Relaxed structures from a DFT study of Al on Si's site next to Al on Si's site in Si2N2O (Cmc21)

They can include metastable forms, forms that only their symmetry keeps from distorting, and reference structures, such as a clean host or a free molecule. Many lattices were held, and may come from another functional. Learned potentials proposed many of the starting structures, and made any amorphous part.

A supercell with the defect (2 Al, 64 N, 32 O and 62 Si atoms, net moment 2 μB), relaxed in HSE06:
160
Lattice="4.4423 8.2515 -9.7118 -4.4423 -8.2515 -9.7118 -13.327 -2.7505 0" pbc="T T T"
N -1.954 -0.678 -18.669
Si -11.769 -3.579 -17.01
Si -10.451 -0.829 -17.011
Si -7.313 -0.848 -16.997
Si -1.583 -0.823 -16.997
O -13.338 -3.898 -16.749
O -8.887 -1.169 -16.748
N -11.396 -2.06 -16.269
N -6.386 -2.087 -16.241
N -2.503 -2.067 -16.243
N -6.934 0.651 -16.223
N -1.951 0.687 -16.244
Si -10.455 -4.688 -14.605
Si -7.317 -4.672 -14.566
Si -11.773 -1.924 -14.606
Si -6.012 -1.936 -14.571
Si -2.87 -1.922 -14.573
Si -10.451 0.836 -14.589
Si -7.307 0.81 -14.561
Si -1.583 0.837 -14.575
O -8.892 -4.337 -14.339
O -4.442 -1.611 -14.324
O -8.882 1.125 -14.307
O -0.007 1.167 -14.325
N -10.807 -6.204 -13.858
N -11.429 -3.455 -13.893
N -6.389 -3.438 -13.809
N -2.481 -3.419 -13.806
N -10.833 -0.683 -13.842
N -6.931 -0.696 -13.805
N -1.955 -0.672 -13.821
N -6.405 2.065 -13.805
N -2.504 2.076 -13.818
Si -10.458 -6.335 -12.177
Si -11.782 -3.64 -12.234
Si -10.4 -0.788 -12.197
Si -2.9 1.938 -12.153
Si -7.31 -6.323 -12.132
Si -6.001 -3.59 -12.14
Si -2.856 -3.579 -12.139
Si -7.28 -0.846 -12.135
Si -1.617 -0.803 -12.144
Si -6.039 1.925 -12.138
Si -1.575 4.666 -12.141
Si 1.569 4.669 -12.143
O -8.886 -6.629 -11.899
O -4.426 -3.897 -11.908
O -13.349 -3.785 -11.898
O -8.868 -1.17 -11.902
O -4.468 1.633 -11.91
O 0 4.335 -11.908
N -10.86 -4.819 -11.486
N -11.317 -2.105 -11.474
N -15.268 -7.572 -11.383
N -11.373 -7.573 -11.392
N -6.903 -4.83 -11.376
N -6.373 -2.084 -11.376
N -2.476 -2.077 -11.381
N -10.838 0.659 -11.38
N -6.925 0.661 -11.384
N -2.041 0.672 -11.387
N -6.421 3.424 -11.381
N -2.506 3.432 -11.384
N 1.947 6.171 -11.385
Si -16.207 -10.172 -9.716
Si -14.897 -7.423 -9.714
Si -11.746 -7.447 -9.705
Si -6.024 -7.42 -9.71
Al -10.37 -4.71 -9.733
Si -7.263 -4.645 -9.695
Si -5.989 -1.921 -9.706
Si -2.862 -1.916 -9.713
Al -11.843 -1.794 -9.685
Si -10.411 0.845 -9.695
Si -7.287 0.827 -9.714
Si -1.668 0.859 -9.719
Si -6.026 3.586 -9.717
Si -2.906 3.587 -9.714
Si -1.578 6.308 -9.712
Si 1.572 6.327 -9.71
O -13.326 -7.117 -9.48
O -4.45 -7.095 -9.481
O -4.425 -1.547 -9.488
O -8.845 1.23 -9.521
O -0.149 1.302 -9.533
O -4.467 3.975 -9.501
O -0.004 6.633 -9.47
O -8.776 -4.221 -9.425
N -11.407 -8.976 -8.964
N -15.277 -8.932 -8.964
N -6.933 -6.176 -8.952
N -6.274 -3.439 -8.956
N -2.497 -3.426 -8.959
N -6.949 -0.693 -8.959
N -1.951 -0.67 -8.957
N -6.345 2.06 -8.967
N -2.632 2.064 -8.957
N -6.967 4.816 -8.968
N -1.941 4.795 -8.959
N 1.964 4.825 -8.954
N -10.832 -6.261 -8.924
N -11.412 -3.413 -8.88
N -10.722 -0.631 -8.91
Si -10.466 -6.354 -7.281
Si -7.318 -6.317 -7.285
Si -5.976 -3.581 -7.276
Si -2.855 -3.573 -7.285
Si -10.419 -0.809 -7.255
Si -7.303 -0.842 -7.281
Si -1.585 -0.812 -7.289
Si -6.016 1.916 -7.288
Si -2.902 1.925 -7.271
Si -1.567 4.657 -7.288
Si 1.582 4.668 -7.282
Si -11.76 -3.58 -7.191
O -13.336 -3.898 -7.051
O -8.884 -6.633 -7.007
O -4.412 -3.913 -6.992
O -8.861 -1.17 -6.97
O -4.46 1.591 -6.968
O 0.008 4.339 -7.048
N -6.39 3.433 -6.561
N -15.245 -7.564 -6.546
N -10.843 -4.841 -6.499
N -6.926 -4.811 -6.531
N -11.36 -2.058 -6.503
N -6.355 -2.068 -6.532
N -2.488 -2.065 -6.528
N -10.817 0.694 -6.503
N -6.954 0.678 -6.547
N -1.951 0.69 -6.53
N -2.498 3.427 -6.525
Si -7.311 -4.667 -4.864
Si -6.006 -1.928 -4.855
Si -2.865 -1.921 -4.856
Si -7.309 0.813 -4.872
Si -1.575 0.834 -4.855
Si -10.455 -4.681 -4.837
Si -11.747 -1.91 -4.834
Si -10.447 0.838 -4.838
O -8.884 -4.352 -4.609
O -4.434 -1.609 -4.602
O -8.873 1.149 -4.595
O 0.001 1.15 -4.615
N -11.38 -3.429 -4.093
N -6.386 -3.433 -4.102
N -2.486 -3.434 -4.103
N -10.829 -0.67 -4.085
N -6.934 -0.689 -4.107
N -1.946 -0.678 -4.102
N -2.501 2.072 -4.097
Si -11.766 -3.575 -2.424
Si -10.449 -0.829 -2.419
Si -7.305 -0.831 -2.432
Si -1.583 -0.827 -2.428
O -13.338 -3.891 -2.188
O -8.878 -1.156 -2.187
N -11.38 -2.07 -1.673
N -6.383 -2.077 -1.677
N -1.962 0.674 -1.669
